First-principles data

[r2SCAN] BaCa2F4HMnP [No. 160]: net magnetization = 0.00 μ_B/atom
[r2SCAN] lithium zinc iron sulfide LiZn2FeS4 [No. 26]: net magnetization = 0.00 μ_B/atom
[r2SCAN+rVV10] scandium magnesium platinum phosphide Sc3MgPtP5 [No. 156]: net magnetization = 0.00 μ_B/atom
[r2SCAN] V2ZnSi3 [P-1]: net magnetization = 0.00 μ_B/atom
[r2SCAN] ZrMnAu2 [P4/nmm]: net magnetization = 0.00 μ_B/atom
[r2SCAN] Sc3AlN4 [P63mc]: net magnetization = 0.00 μ_B/atom
[r2SCAN] lithium oxide Li7O2 [No. 166]: net magnetization = 0.00 μ_B/atom
[r2SCAN+rVV10] zinc telluride (ZnTe) [No. 129]: net magnetization = 0.00 μ_B/atom
[r2SCAN] palladium sulfide Pd13S2 [No. 2]: net magnetization = 0.00 μ_B/atom
[r2SCAN] AgF7HgSi [No. 24]: net magnetization = 0.00 μ_B/atom
[r2SCAN+U] NaAlV3O8 [R-3m]: net magnetization = 0.00 μ_B/atom
[r2SCAN] Cr2GeO5 [No. 2]: net magnetization = 0.00 μ_B/atom
[r2SCAN] scandium ruthenium iridium silicide Sc6Ru8Ir8Si7 [No. 225]: net magnetization = 0.00 μ_B/atom
[r2SCAN] Al6C6Cr6Mn2Y3Zr [No. 8]: net magnetization = 0.09 μ_B/atom
[r2SCAN] lithium copper sulfide LiCuS [No. 194]: net magnetization = 0.00 μ_B/atom
[r2SCAN] nickel germanide Ni7Ge [No. 225]: net magnetization = 0.47 μ_B/atom